Calculated properties

compound	space group	functional	remark	result	experiment
Nb1 O4 Zr1	No. 115	revPBE	doubtful: the average over energy may be far from the value at the Fermi level itself, and can even change the other way	average DOS within approximately ±0.2 eV of the Fermi level 0.649 states/eV per atom	-
sudovikovite (PtSe2)	-	SCAN	-	average DOS within approximately ±0.2 eV of the Fermi level 0.156 states/eV per atom	-
Hf1 N2 Ti1	No. 59	DFT (LDA)	-	average DOS within approximately ±0.2 eV of the Fermi level 0.376 states/eV per atom	-
α-MnAs	No. 194	DFT (PBE)	-	average DOS within approximately ±0.2 eV of the Fermi level 0.677 states/eV per atom; mean Fermi velocity ⟨vF⟩ 3.406 10⁵ m/s; spin polarisation of the electronic states near the Fermi level -20.06 %; maximum local spin moment 2.898 μ_B	ordered moment = 3.5 μB (NiAs type, powder, for Mn, 130 K, magnetic form factor extrapolated to zero scattering vector, neutron diffraction)
MnZn	Pm-3m	DFT (PBE)	-	average DOS within approximately ±0.2 eV of the Fermi level 0.561 states/eV per atom; mean Fermi velocity ⟨vF⟩ 3.225 10⁵ m/s; spin polarisation of the electronic states near the Fermi level -4.03 %; maximum local spin moment 2.947 μ_B	Mn0.50Zn0.50 (alloy, β1, CsCl type, Pm-3m): ordered moment = 3.4 μB (for Mn, canted, total Mn moment, neutron diffraction)
Ag1 Sn1	No. 221	DFT (PBE)	-	average DOS within approximately ±0.2 eV of the Fermi level 0.370 states/eV per atom; mean Fermi velocity ⟨vF⟩ 11.64 10⁵ m/s; elastic stiffness c11 58.21 GPa; elastic stiffness c12 64.67 GPa; elastic stiffness c44 8.62 GPa	-
rock-salt LaS	Fm-3m	DFT (r2SCAN)	-	average DOS within approximately ±0.2 eV of the Fermi level 0.546 states/eV per atom; mean Fermi velocity ⟨vF⟩ 7.359 10⁵ m/s	-
Mn3 N1 Ni1	No. 221	RPBE	-	average DOS within approximately ±0.2 eV of the Fermi level 0.728 states/eV per atom; spin polarisation of the electronic states near the Fermi level 23.74 %; maximum local spin moment 2.933 μ_B	-